SrPd2InSi in P4/nmm, (100) surface, 8.7 Å film by optB88-vdW -> work function Φ 3.8 eV
tetragonal Ru₂Pt₂NiAl₅ in P4/mmm, (110) facet, 4.3 Å thick film by optPBE-vdW -> work function Φ 5.0 eV
PdNiSb in F-43m, (110) surface, 8.3 Å film by DFT (LDA) -> work function Φ 5.1 eV
HfTiMoCu in P4mm, (110) surface, 6.9 Å film by r2SCAN+SOC -> work function Φ 4.3 eV
HfSi₂, (0001) film, ca. 11 Å thick, outermost hafnium exchanged for niobium by DFT (LDA) -> work function Φ 4.4 eV
NbWS3Se in P21/m, sheet, 1 layer by MS1 (remark: doubtful) -> work function Φ 5.9 eV
USb in Fm-3m, (001) surface, 12.2 Å film by TM -> work function Φ 4.1 eV
RhCu4Al5 in P4/m, (110) surface, 9.3 Å film by r2SCAN+rVV10 -> work function Φ 4.3 eV